Computed values

When Sr2Rh4SnSb3 (space group P-4m2) is calculated with r2SCAN meta-GGA (remark: the magnetic order is undecided), the max. atomic moment is 0.27 μ_B, the μ<sub>0M</sub> is 0.03 T, the magnitude of the spin polarisation of the Fermi-level density of states is 6 % and the energy gain of the FM state over the most stable alternative spin configuration is 1 meV per magnetic atom. We ran r²SCAN+U+rVV10 on trirutile Ta<sub>2</sub>VO<sub>6</sub> and found that its max. atomic moment is 2.13 μ_B, its μ<sub>0M</sub> is 0.00 T and its energy gain of the FM state over the most stable alternative spin configuration is -10 meV per magnetic atom. We ran r2SCAN meta-GGA on Gd2Zn17 (space group R-3m) and found that its max. atomic moment is 7.13 μ_B, its μ<sub>0M</sub> is 0.00 T, its magnitude of the spin polarisation of the Fermi-level density of states is 0.00 % and its energy gain of the FM state over the most stable alternative spin configuration is -15 meV per magnetic atom. When manganese titanate-I is calculated with HSE06 hybrid DFT, the max. atomic moment is 4.17 μ_B, the μ<sub>0M</sub> is 0.00 T and the energy gain of the FM state over the most stable alternative spin configuration is -39 meV per magnetic atom. Experiment gives MnTiO3 (R-3) an ordered moment of 4.6 μB (for Mn, neutron diffraction). When Th5Al6 (space group Cmmm) is calculated with r2SCAN meta-GGA (remark: the magnetic order is undecided), the max. atomic moment is 0.18 μ_B, the μ<sub>0M</sub> is 0.00 T, the magnitude of the spin polarisation of the Fermi-level density of states is 0.00 % and the energy gain of the FM state over the most stable alternative spin configuration is -2 meV per magnetic atom. We ran r²SCAN+rVV10 on orthorhombic Y<sub>6</sub>CoBi<sub>2</sub> (space group Imm2, no. 44) and found that its max. atomic moment is 1.48 μ_B, its μ<sub>0M</sub> is 0.18 T, its magnitude of the spin polarisation of the Fermi-level density of states is 32 % and its energy gain of the FM state over the most stable alternative spin configuration is -19 meV per magnetic atom. When monoclinic Ca<sub>8</sub>CoMn<sub>8</sub>Si<sub>7</sub>O<sub>32</sub> (space group Cm, no. 8) is calculated with r²SCAN+U (remark: the magnetic order is undecided), the max. atomic moment is 4.27 μ_B, the μ<sub>0M</sub> is 0.24 T and the energy gain of the FM state over the most stable alternative spin configuration is -45 meV per magnetic atom. We ran r²SCAN+U on pyroxmangite (MnSiO3) (space group P-1) (remark: the magnetic order is undecided) and found that its max. atomic moment is 4.26 μ_B, its μ<sub>0M</sub> is 0.00 T and its energy gain of the FM state over the most stable alternative spin configuration is -7 meV per magnetic atom.